Calculated properties

At the transition-state theory on r2SCAN+rVV10 level, the reaction Hf(NMe2)4 → C8H23HfN4* + H* (by C-H scission; Hf(NMe2)4 = tetrakis(dimethylamido)hafnium) at a full inhibitor layer of dichlorodimethylsilane (bound by SiMe2Cl2 → SiC2H6* + 2 Cl*; 2.0 per nm²), less one molecule per cell, on clean (110) facet of W (A = 1.48 nm², P = 10 Pa) (remark: not checked against measurements; with estimated vibrations) shows an Arrhenius activation energy of the reaction from the adsorbed state at 250 °C of 0.17 eV, a log10 of the frequency factor for reaction of the adsorbed molecule in s⁻¹ at 250 °C of 8.5, a lg(k/s⁻¹) for the reaction starting from the adsorbed state, 250 °C of 6.8, a log10 of the reverse rate constant in s⁻¹ at 250 °C of 9.8 and a log10 of the reactive sticking coefficient at 250 °C of -2.7.
According to rev-vdW-DF2//r2SCAN+rVV10, the reaction RuO4 → RuO3* + O* on clean (10-10) facet of Ru (0.92 nm² of surface per supercell) (remark: not checked against measurements; its electronic state is in doubt; other bonds change too; r2SCAN+rVV10's magnetism here may be an artefact) has an energy of the adsorbed products relative to the separated reactants of -6.89 eV.